CuGaSi2O6 [R3] by LDA (remark: doubtful) → direction-averaged hole mass m_h (harmonic mean) 3.970 m₀
GaInNa2Se4 [Amm2] by WC (remark: doubtful) → direction-averaged hole mass m_h (harmonic mean) 1.306 m₀
AuLaO2 [Pnnm] by HLE17 → direction-averaged hole mass m_h (harmonic mean) 1.275 m₀
C4H6N2S2Pb [Pmmn] by r2SCAN+D3(BJ) → direction-averaged hole mass m_h (harmonic mean) 1.223 m₀
V2MgO5 [Cmcm], at a pressure of 12 GPa by PBEsol → direction-averaged hole mass m_h (harmonic mean) 3.193 m₀
ZnBeTe2 [Pna21] by TASK → direction-averaged hole mass m_h (harmonic mean) 0.360 m₀
SnAl2CaO6 [P-3m1] by rev-vdW-DF2 → direction-averaged hole mass m_h (harmonic mean) 1.026 m₀, G_VRH 58.36 GPa, VRH Young's modulus 156.1 GPa, c11 212.5 GPa, c12 102.1 GPa
Cu4Mg2SiGeS6Se2 [Cm], at a pressure of 5 GPa by LAK → direction-averaged hole mass m_h (harmonic mean) 0.717 m₀
Ag2ZnSnS4 [P-42c] by WC → direction-averaged hole mass m_h (harmonic mean) 0.230 m₀
Rb3SbO4 [Imm2] by r2SCAN → direction-averaged hole mass m_h (harmonic mean) 3.501 m₀
Cd4MgSeTe4 [R3m] by LDA → direction-averaged hole mass m_h (harmonic mean) 0.164 m₀
GaMg2SbN4 [Pmc21] by BEEF-vdW (remark: doubtful) → direction-averaged hole mass m_h (harmonic mean) 1.563 m₀
Al5P2AsSb2 [Imm2] by r2SCAN → direction-averaged hole mass m_h (harmonic mean) 0.268 m₀
Ca3V2O8 [C2/m], -2.25% uniaxial strain along [010], other dimensions held by HLE16 (remark: doubtful) → direction-averaged hole mass m_h (harmonic mean) 3.095 m₀
calcium magnesium oxide (CaMgO2) [Pmmn] by PBEsol+U → direction-averaged hole mass m_h (harmonic mean) 0.879 m₀
beta-oxygen [R-3m] by rev-vdW-DF2 (remark: doubtful) → direction-averaged hole mass m_h (harmonic mean) 4.303 m₀
ZrSrTeO6 [P312], at a pressure of 6 GPa by LDA (remark: doubtful) → direction-averaged hole mass m_h (harmonic mean) 5.477 m₀
SbInSeTe2 [R3m] by r2SCAN+rVV10 → direction-averaged hole mass m_h (harmonic mean) 0.352 m₀
Ba2SrTi3O9 [Cm], +4.5% shear strain between [001] and [100] by TPSS (remark: doubtful) → direction-averaged hole mass m_h (harmonic mean) 1.333 m₀
C18H12As4 [P-1] by rVV10 (remark: doubtful: the cells may differ in a second way, such as a distortion that only some of them made, so their differences needn't come from the stated change) → direction-averaged hole mass m_h (harmonic mean) 0.867 m₀
Li3AgLu4S8 [P-3m1] by LDA → direction-averaged hole mass m_h (harmonic mean) 0.346 m₀
NaAlSiO4 [C2] by PBEsol → direction-averaged hole mass m_h (harmonic mean) 8.026 m₀, energy difference ΔE with respect to the I-4 arrangement having 100% dissimilar-atom pairs 39.01 meV/atom
zinc oxide (ZnO) [P3m1], +2.4% (0001) biaxial strain by PBEsol → direction-averaged hole mass m_h (harmonic mean) 0.366 m₀, median photon energy of the optical transitions 5.652 eV, strain energy per atom 9.270 meV/atom, average in-plane normal stress (+ tensile, − compressive) 5.305 GPa; vs observed: unstrained ZnO (wurtzite, P63mc): hole mass = 0.59 m_e
ilmenite cadmium metastannate [R-3], uniaxial strain ∥ [1-100]: +1.2% by PBEsol (remark: doubtful) → direction-averaged hole mass m_h (harmonic mean) 2.739 m₀
Cd3BeSe2Te2 [Pmm2] by AM05 → direction-averaged hole mass m_h (harmonic mean) 0.187 m₀, median photon energy of the optical transitions 4.540 eV
magnesium metasilicate post-perovskite by HSE06 (remark: doubtful) → direction-averaged hole mass m_h (harmonic mean) 1.083 m₀
C4H5N3O5 [P-1] by r2SCAN+D3(BJ) (remark: doubtful) → direction-averaged hole mass m_h (harmonic mean) 3.467 m₀
SiBi4Se7 [P-3m1] by mTASK → direction-averaged hole mass m_h (harmonic mean) 0.735 m₀
stannite CdCu2SiTe4, +2.4% (110) biaxial strain by r2SCAN → direction-averaged hole mass m_h (harmonic mean) 0.194 m₀, strain energy per atom 9.486 meV/atom, average in-plane normal stress (+ tensile, − compressive) 2.258 GPa
SrAl2O4 [P21], -1% biaxial strain in the (100) plane by r2SCAN (remark: doubtful) → direction-averaged hole mass m_h (harmonic mean) 5.281 m₀
GaTl2Cs3O6 [C2/m], +1.5% (010) biaxial strain by HSE06 (remark: doubtful) → direction-averaged hole mass m_h (harmonic mean) 1.560 m₀
C2N4O4S3 [C2/c], at 1.5 GPa by SCAN+rVV10 → direction-averaged hole mass m_h (harmonic mean) 2.423 m₀